DFT results

1. BiSbSe2Te in R3m: r2SCAN+D4 (remark: doubtful: it includes the strain energy of another functional's geometry) formation energy -0.26 eV per atom